Calculated properties

At the TM level, cubic HfFe4Pd (No. 216) (under +6.75% shear between [110] and [001]) shows a near-Fermi-level density of states (DOS, window half-width ≈ 0.2 eV) of 0.845 states/eV per atom, a spin polarisation in the vicinity of the Fermi level of -32.65 % and a maximum local spin moment of 2.294 Bohr magnetons. At the HSE06 level, La2Pt4ZnAg3 (C222) (+2% biaxial strain in the (100) plane) shows a near-Fermi-level density of states (DOS, window half-width ≈ 0.2 eV) of 0.274 states/eV per atom, a strain energy of 8.664 meV/atom and an avg. in-plane stress (+ = tension) of 3.209 GPa. According to r2SCAN, FeB-type TiSi (Pnma) (+0.5% biaxial strain in the (001) plane) has a near-Fermi-level density of states (DOS, window half-width ≈ 0.2 eV) of 0.275 states/eV per atom, a strain energy of 0.734 meV/atom and an avg. in-plane stress (+ = tension) of 1.637 GPa. At the r2SCAN level, cubic Zn2Ge (No. 225) (with the lattice vectors of Zn2Si) shows a near-Fermi-level density of states (DOS, window half-width ≈ 0.2 eV) of 0.168 states/eV per atom and an average vF of 10.36 10⁵ m/s. According to MS-B86bl, tetragonal MoNi (No. 129) has a near-Fermi-level density of states (DOS, window half-width ≈ 0.2 eV) of 1.142 states/eV per atom and an average vF of 2.170 10⁵ m/s. At the HSE06 level, hexagonal PrAuPb (No. 186) shows a near-Fermi-level density of states (DOS, window half-width ≈ 0.2 eV) of 0.106 states/eV per atom, a spin polarisation in the vicinity of the Fermi level of 67.28 % and a maximum local spin moment of 2.020 Bohr magnetons. According to r2SCAN, Ag2Rh5 (I4/mmm) (+3% uniaxial strain along [001], other dimensions held) has a near-Fermi-level density of states (DOS, window half-width ≈ 0.2 eV) of 1.144 states/eV per atom, a strain energy of 9.988 meV/atom and an axial stress under uniaxial loading (tensile positive) of 6.909 GPa. At the r2SCAN level, monoclinic TiMoSi2 (No. 12) (with the lattice vectors of TiNbSi2) shows a near-Fermi-level density of states (DOS, window half-width ≈ 0.2 eV) of 0.642 states/eV per atom, an average vF of 4.797 10⁵ m/s, a ħω_p (directional average) of 5.580 eV and a direction-averaged resistivity scaling figure of merit (ρ0λ) of 8.895 10⁻¹⁶ Ω m². At the HSE06 level, cubic HfAgZn2 (No. 225) shows a near-Fermi-level density of states (DOS, window half-width ≈ 0.2 eV) of 0.379 states/eV per atom, an average vF of 6.544 10⁵ m/s, an arithmetic mean of the Voigt and Reuss shear moduli of 39.68 GPa, an aggregate Young's modulus Y (VRH) of 105.8 GPa, a single-crystal elastic constant C11 of 134.6 GPa and a single-crystal elastic constant C12 of 91.73 GPa. At the SCAN level, tetragonal TiZn2Ga (No. 123) (with the lattice vectors of VZn2Ga) shows a near-Fermi-level density of states (DOS, window half-width ≈ 0.2 eV) of 0.322 states/eV per atom and an average vF of 5.875 10⁵ m/s. According to r2SCAN, hexagonal MoN (molybdenum mononitride) (No. 194) (at p = 1.5 GPa) has a near-Fermi-level density of states (DOS, window half-width ≈ 0.2 eV) of 0.359 states/eV per atom. At the r2SCAN level, tetragonal V2MoCu (No. 129) shows a near-Fermi-level density of states (DOS, window half-width ≈ 0.2 eV) of 0.630 states/eV per atom.